Computed values

We ran r²SCAN+rVV10 on Ca₆P₃N (R3̄) and found that its average Bader volume of Ca is 15.6 Å³, its average Bader volume of P is 46.9 Å³ and its average Bader volume of N is 24.1 Å³. When WPd2Au (P4/mmm) is calculated with r2SCAN, the average Bader volume of W is 14.2 Å³, the average Bader volume of Pd is 15.3 Å³ and the average Bader volume of Au is 17.7 Å³. When MgIn (R3̄m) is calculated with r2SCAN, the average Bader volume of Mg is 8.6 Å³ and the average Bader volume of In is 38.0 Å³. When Sr₃Pt₂Au (Cmmm) is calculated with r2SCAN, the average Bader volume of Sr is 18.2 Å³, the average Bader volume of Pt is 33.0 Å³ and the average Bader volume of Au is 32.2 Å³. We ran r²SCAN+rVV10 on C3H7N5O6 (P-1) and found that its average Bader volume of C is 5.0 Å³, its average Bader volume of H is 2.0 Å³, its average Bader volume of O is 16.2 Å³ and its average Bader volume of N is 12.0 Å³. We ran r2SCAN on La₆Co₁₃Sn (I4/mcm) and found that its average Bader volume of La is 26.3 Å³, its average Bader volume of Co is 13.9 Å³ and its average Bader volume of Sn is 41.7 Å³. We ran r2SCAN on Y₃Mg₃RhGa₂ (P6̄2m) and found that its average Bader volume of Y is 17.9 Å³, its average Bader volume of Mg is 7.8 Å³, its average Bader volume of Rh is 44.7 Å³ and its average Bader volume of Ga is 38.1 Å³. We ran r²SCAN+U on SrNi₂(PO₄)₂ (P1̄) and found that its average Bader volume of Sr is 16.8 Å³, its average Bader volume of Ni is 9.2 Å³, its average Bader volume of P is 2.8 Å³ and its average Bader volume of O is 13.7 Å³. We ran r²SCAN+rVV10 on BaGa₂Te₄ (Cccm) and found that its average Bader volume of Ba is 29.0 Å³, its average Bader volume of Ga is 17.0 Å³ and its average Bader volume of Te is 44.2 Å³. When Ca₂CuZn₅ (Cmcm) is calculated with r2SCAN, the average Bader volume of Ca is 14.4 Å³, the average Bader volume of Cu is 25.0 Å³ and the average Bader volume of Zn is 19.8 Å³. We ran r2SCAN on RhPd₂In₃ (P4/mmm) and found that its average Bader volume of Rh is 18.3 Å³, its average Bader volume of Pd is 18.4 Å³ and its average Bader volume of In is 15.9 Å³. We ran r²SCAN+U on Sr2YMoO6 (P21/c) and found that its average Bader volume of Sr is 16.5 Å³, its average Bader volume of Y is 12.0 Å³, its average Bader volume of Mo is 9.2 Å³ and its average Bader volume of O is 14.2 Å³. We ran r2SCAN on Na₃Ba₇Pd₂ (Cmmm) and found that its average Bader volume of Na is 53.7 Å³, its average Bader volume of Ba is 51.5 Å³ and its average Bader volume of Pd is 48.3 Å³. When Ni₂SnSe₃ (R3̄m) is calculated with r²SCAN+rVV10, the average Bader volume of Ni is 11.4 Å³, the average Bader volume of Sn is 23.4 Å³ and the average Bader volume of Se is 23.1 Å³. When Y₄Rh₇Si₆ (Im3̄m) is calculated with r2SCAN, the average Bader volume of Y is 13.6 Å³, the average Bader volume of Rh is 18.9 Å³ and the average Bader volume of Si is 15.9 Å³. We ran r2SCAN on Co3ZnB2 (C2/m) and found that its average Bader volume of Co is 9.8 Å³, its average Bader volume of Zn is 11.7 Å³ and its average Bader volume of B is 6.7 Å³. When Ta₆PtIn (Pm3̄) is calculated with r2SCAN, the average Bader volume of Ta is 16.7 Å³, the average Bader volume of Pt is 23.2 Å³ and the average Bader volume of In is 19.3 Å³. When Na2PdBr6 (P21/c) is calculated with r²SCAN+rVV10, the average Bader volume of Na is 9.9 Å³, the average Bader volume of Pd is 14.2 Å³ and the average Bader volume of Br is 33.7 Å³. When NaGaO2 (Pbca) is calculated with r2SCAN, the average Bader volume of Na is 8.7 Å³, the average Bader volume of Ga is 9.0 Å³ and the average Bader volume of O is 17.0 Å³. We ran r2SCAN on MnPd5Zn2 (I4/mmm) and found that its average Bader volume of Mn is 11.3 Å³, its average Bader volume of Pd is 16.5 Å³ and its average Bader volume of Zn is 10.8 Å³. When BaCaMgSbP (Cmc21) is calculated with r²SCAN+rVV10, the average Bader volume of Ba is 30.6 Å³, the average Bader volume of Ca is 15.2 Å³, the average Bader volume of Mg is 7.4 Å³, the average Bader volume of Sb is 52.5 Å³ and the average Bader volume of P is 44.6 Å³. When Tl2Ni2O5 (P4/mmm) is calculated with r²SCAN+U, the average Bader volume of Tl is 17.6 Å³, the average Bader volume of Ni is 8.7 Å³ and the average Bader volume of O is 11.3 Å³. When AcScUO₆ (P3̄1c) is calculated with r2SCAN, the average Bader volume of Sc is 8.5 Å³, the average Bader volume of Ac is 23.1 Å³, the average Bader volume of U is 14.3 Å³ and the average Bader volume of O is 16.1 Å³. We ran r²SCAN+rVV10 on C₁₆H₁₀Se₄ (P2₁/c) and found that its average Bader volume of C is 10.7 Å³, its average Bader volume of H is 6.4 Å³ and its average Bader volume of Se is 30.6 Å³. We ran r²SCAN+rVV10 on Ca₃Mg₂Cu₂Sb₄ (P3̄m1) and found that its average Bader volume of Ca is 14.7 Å³, its average Bader volume of Mg is 7.2 Å³, its average Bader volume of Cu is 19.3 Å³ and its average Bader volume of Sb is 44.8 Å³. When ordered SrGe₀.₅Si₀.₅ (P2₁/m) is calculated with r2SCAN, the average Bader volume of Sr is 21.5 Å³, the average Bader volume of Ge is 35.3 Å³ and the average Bader volume of Si is 34.6 Å³. When SrPt₄P₆ (C2/c) is calculated with r2SCAN, the average Bader volume of Sr is 16.4 Å³, the average Bader volume of Pt is 20.2 Å³ and the average Bader volume of P is 15.7 Å³. When Ni₈SbP₂ (C2/m) is calculated with r2SCAN, the average Bader volume of Ni is 11.0 Å³, the average Bader volume of Sb is 17.5 Å³ and the average Bader volume of P is 12.1 Å³. When RbPoO₂(OH) (P1̄) is calculated with r2SCAN, the average Bader volume of Rb is 26.1 Å³, the average Bader volume of Po is 20.0 Å³, the average Bader volume of O is 17.5 Å³ and the average Bader volume of H is 2.2 Å³. We ran r²SCAN+rVV10 on GeI₃Cl (Pmn2₁) and found that its average Bader volume of Ge is 15.1 Å³, its average Bader volume of I is 51.2 Å³ and its average Bader volume of Cl is 36.5 Å³. When Ag2MnGaS4 (I-4) is calculated with r2SCAN, the average Bader volume of Ag is 21.3 Å³, the average Bader volume of Mn is 13.2 Å³, the average Bader volume of Ga is 12.5 Å³ and the average Bader volume of S is 26.2 Å³. When La₂Ir₅B₂ (R3̄m) is calculated with r2SCAN, the average Bader volume of La is 18.6 Å³, the average Bader volume of Ir is 18.3 Å³ and the average Bader volume of B is 6.6 Å³.